Simulation summary

r²SCAN gives an O vacancy with 2 N in place of 2 O beside it near the interface of amorphous Al2O3 on bixbyite In2O3(001) (at a depth of 0.1 Å in amorphous Al₂O₃ from interface 1) (remark: one site in one model; shallow levels aren't counted; includes a wider rearrangement of the stack) a stable defect charge at EF = 0, with EF measured from the VBM of bixbyite In₂O₃ of 2 e and a thermodynamically stable charge state q at EF = Ec of bixbyite In₂O₃ of 0.00 e.